Simulation summary

pristine Mo(110), full inhibitor layer of hexafluoroacetylacetone (enol) (bound by Hhfac → C5HO2F6* + ½ H2), 2.6 molecules per nm² in a 1.54 nm² surface cell
functional: r²SCAN+rVV10
largest pinhole diameter after desorption of the least strongly bound molecule: 3.6 Å
covered area fraction (van der Waals spheres): 0.97
diameter of the largest gap in the layer: 1.3 Å
mean top-atom height of the adsorbed molecules above the surface: 4.6 Å

an isolated pair of neutral F and Mo atoms, lowest electronic state found, relative to the separate atoms
functional: scalar-relativistic r²SCAN
remark: not checked against measurements
interaction energy at a separation of 0.5 Å: 767.6 eV
interaction energy at a separation of 0.6 Å: 425.4 eV
interaction energy at a separation of 0.7 Å: 234.6 eV
interaction energy at a separation of 0.8 Å: 132.6 eV
interaction energy at a separation of 0.9 Å: 77.30 eV
interaction energy at a separation of 1 Å: 46.03 eV

aqueous cleavage of the Si-O bond of Si(C3H7)(OH)2-OSiH3 (a cluster model of a low-k film or a silane's monolayer) by acid hydrolysis with H3O⁺, associative pathway, 3 additional explicit waters, etchant concentration 1 mol/L
functional: B3LYP-D4/C-PCM
remark: this method missed its lab check; probably too high, as the hydronium must stay beside the bond
Gibbs free energy increase at 25 °C between the two points that define the ωB97M-V barrier: 100.8 kJ mol⁻¹

gas-phase dissociative electron attachment e⁻ + benzotriazole → C6H4N3 (SMILES c1ccc2c(c1)[N]N=N2) + H⁻
functional: ωB97M-V//ωB97X-D3(BJ)
remark: not checked against measurements
0 K thermochemical threshold energy: 3.70 eV

tausonite (STO), Znᵢ
functional: DD-RSH-CAM
nearest-neighbour Zn–O distance, charge state +2: 1.94 Å

gas-phase reaction HfCpCl3 + SiH(NH2)3 → HfHCl3 + Si(NH2)3(cyclo[CHCHCHCHCH]), second reactant: a molecular model of a hydride on nitride; surface modeled: silicon nitride
functional: transition-state theory with Eckart tunneling on r²SCAN-D4//ωB97X-D3(BJ)
remark: not checked against measurements; another of the model's groups binds in the highest saddle, which may lie too low
log10(k_∞/cm³ molecule⁻¹ s⁻¹) at 100 °C: -34.9
log10(k_∞/cm³ molecule⁻¹ s⁻¹) at 200 °C: -30.4
log10(k_∞/cm³ molecule⁻¹ s⁻¹) at 300 °C: -28.0
log10(k_∞/cm³ molecule⁻¹ s⁻¹) at 400 °C: -26.4

SnAuLi₂ (F4̄3m, no. 216), crystal structure from r2SCAN
functional: HSE06
ballistic conductance per unit area across the (001) plane: 0.627 ×10¹⁵ S/m²
ballistic conductance per unit area across the (110) plane: 0.622 ×10¹⁵ S/m²
ballistic conductance per unit area across the (111) plane: 0.636 ×10¹⁵ S/m²

iridium (Ir) (Fm3̄m, no. 225), (211) slab, slab thickness 15.7 Å, relaxed 1×1 surface cell, interlayer spacing at the cut 0.78 Å, Ir at a depth of 2.22 Å from the outermost atom
functional: r2SCAN
out-of-plane displacement Δz from the bulk site (positive outward): -0.02 Å
in-plane displacement from the bulk position: 0.02 Å
partial charge from Bader analysis: 0.06 e
nearest-neighbour Ir-Ir distance: 2.605 Å

second transition state in the aqueous cleavage of the Si-H bond of Si(GeH3)2(SiH3)-H (a cluster model of SiGe) by F⁻, 3 further explicit waters, etchant at 1 mol/L, associative path; at this point: Si-H breaks and H transfer
functional: B3LYP-D4/C-PCM
Si-H bond distance (bond to the leaving group): 2.137 Å
unsigned wavenumber of the imaginary mode: 224 cm⁻¹

CO adsorbed on Si0.5Ge0.5(100)-(2×1), with one Cl on each dimer atom, coverage 0.82 per nm², intact
functional: r²SCAN+rVV10
remark: one random arrangement of the alloy
minimum nonbonded O(ads)···Cl(surf) distance: 3.37 Å
maximum adsorption-induced C–O bond length change: 0.000 Å

reaction NH₃* + Br* → NH₂* + HBr* on Al-terminated Al₃Ti(110)
functional: RPBE//rev-vdW-DF2
remark: a lower path, on which other bonds change too, may exist; a lower minimum lies just before the saddle
activation energy relative to the separately adsorbed reactants: 1.49 eV

Ru(0001) surface with a 1/4 ML p(2×2) oxygen adlayer in hcp hollow sites, C atom (bonded to 3 H and Pt, and to Ru of the surface) of intact adsorbed Pt(MeCp)Me3, areal coverage of 0.99 per square nanometer
functional: r²SCAN on r²SCAN+rVV10 geometries
remark: partly dissociated, with a bond stretched by over 18%
C Bader charge (ground state): -0.19 e
net Bader charge of the core-ionized carbon atom, core-hole charge included: -1.07 e
increase in the adsorbate's Bader electron population with the core hole (an overestimate of the charge transfer): 0.63

cyclo[C(CH3)(SiI2)CHCHCHCH] adsorbed on Sc/Si-terminated ScSi(010) (axes c < a < b)
functional: rev-vdW-DF2
remark: a pose with a barely broken bond is lower; some starts fell apart, so it may be short-lived
closest I(ads)–Sc(surf) contact: 2.93 Å
closest C(ads)–Sc(surf) contact: 2.78 Å
maximum C-C bond length within the adsorbate: 1.54 Å
C–Si bond distance in the adsorbate: 2.03 Å
maximum Si-I bond length within the adsorbate: 2.78 Å

wurtzite AlN with Zn on 16.7% of the cation sites and Zr on 16.7% of the cation sites, (0001) film at 0% biaxial strain, one quasi-random Al32Zn8Zr8N48 cell
functional: r²SCAN+rVV10
V per cation: 22.73 Å^3
axial ratio: 1.571
internal parameter u averaged over the cell: 0.3875
mean in-plane stress (tensile positive): 0.0 GPa

hydroxylated monoclinic HfO₂(1̄11) surface (2.3 terminal OH/nm², 2.3 bridging OH/nm²), Cl atom (bonded to Hf, and to Hf of the surface; accepting an H bond from O; one of 2 alike) of intact adsorbed HfCl4, areal coverage of 0.76 per square nanometer
functional: r²SCAN ΔSCF on r²SCAN+rVV10 geometries
remark: its lab check passed, but had no case like this; partly dissociated, with a bond stretched by over 18%; at best metastable, as a reacted form is lower; a bond of the surface opens
BE(Cl 2p3/2) relative to E_vac of the surface prior to adsorption (single-line experimental calibration): 203.74 eV

pair of neutral Li atoms in vacuum, pair energy minus the sum of the isolated-atom energies, lowest state found
functional: scalar-relativistic ωB97M-V
remark: not checked against measurements
interaction energy at a separation of 2 Å: -0.412 eV
interaction energy at a separation of 2.2 Å: -0.744 eV

periclase (magnesium oxide), Se_O, charge state q = 0
functional: HSE06 (partly with r²SCAN force constants) + T-matrix
remark: not checked against measurements
ν_res for phonon scattering: 5.1 THz

a free-standing (100) film of 8 cation layers cut from tetragonal (P42/nmc) ZrO2, indexed on a 3.6 × 3.6 × 5.2 Å cell, with 3 × (O added as a peroxide) on each face per 37 Å² cell
functional: one-shot HSE06 on r²SCAN+rVV10 orbitals and geometries
remark: not checked against measurements
ΔE_bulk of the parent phase relative to the m-phase (P21/c): 96.6 meV per cation

wurtzite Al₀.₇₅Sc₀.₂₅N containing 16.7 at.% gallium relative to total cations, film orientation (0001), 0% biaxial strain, Al₂₈Sc₁₂Ga₈N₄₈ simulation cell, one quasi-random structure
functional: LDA
remark: not checked against measurements
longitudinal bulk acoustic wave velocity along the c axis, open circuit: 8.61 km s⁻¹

2H-molybdenum disulphide, Sn_S
functional: r²SCAN+rVV10
remark: the spin is unsure
Sn site-projected magnetic moment inside the PAW augmentation sphere, defect charge -1: 0.10 μ_B

gallium(III) oxide (Ga₂O₃) (C2/m, no. 12), β-gallia structure, lattice parameters b < c < a, monoclinic angle 104°, uniaxially strained normal to the (100) plane, laterally clamped
functional: RPBE
Cauchy stress at 8.2% tensile strain: 8.64 GPa

amorphous Ta2O5 with 4.7 OH per nm², tricarbonyl(2,3-dimethylbutadiene)ruthenium adsorbed, 1.27 nm² cell
functional: rev-vdW-DF2//r²SCAN+rVV10
remark: not checked against measurements; one patch of a glass that a learned potential made; the slab has a lower form
energy of molecular adsorption, with negative values meaning bound: -0.97 eV

N on O's site in amorphous In-Ga-Zn oxide (In:Ga:Zn = 1:3:2), at an O site originally bonded to Ga at 1.87 Å, In at 2.07 Å, In at 2.07 Å, Fermi level at the conduction band minimum, against ½N2 and ½O2
functional: r2SCAN
remark: a learned potential made the glass; not checked against measurements, and a related check on crystals missed; a single hole may be bound too weakly; one site in one model
E_form, charge state 0: 4.58 eV

bare Mo(110) versus amorphous Si3N4 with 4.3 NH2 and 4.3 NH per nm², initial uptake of Mo(C6H6)2 after the inhibitor acetic acid (100 Pa; a full layer wherever it stays), precursor at 10 Pa
functional: transition-state theory on rev-vdW-DF2//r²SCAN+rVV10 (no better than guessing on published processes)
remark: this method missed its lab check on sticking probabilities; first steps on ideal surfaces, not a film's selectivity; one patch of a glass that a learned potential made; the limits are for a further step that takes 1 s or no time; the slab has a lower form; this approach missed its lab check on selectivity; uptake on Si3N4 is rough
lower limit of log_10[R_uptake(Mo(110))/R_uptake(Si₃N₄)] at 150 °C: -13.9
log10(uptake rate on Mo(110) / uptake rate on Si₃N₄) at 150 °C, upper limit: -3.9